First-principles data

compound & space group & case & functional & remark & electron capture cross section by direct multiphonon emission at 300 K for the defect in charge state -1 [cm²] \\
\hline
monoclinic HfO2 & P21/c & N on O's site next to a vacancy of O, on the O site with 4 Hf neighbours at a mean 2.20 Å and the O site with 4 Hf neighbours at a mean 2.20 Å, net spin 0 μB at charge -1 and 1 μB at charge -2, in a metastable form at charge -2 & HISS + one-dimensional multiphonon theory with HSE06 coupling & the pair isn't bound at some charges; such values missed their lab check badly, and real capture can be far faster & 4e-18 \\